First-principles data

Formula	Symmetry	Case	Method	Remark	Relaxation volume of the defect with charge 0 [Å3]
rutile SnO2	P42/mnm	Ru on Sn's site, in its lowest form at each charge	DD-r2SCAN	not checked against measurements	-4.1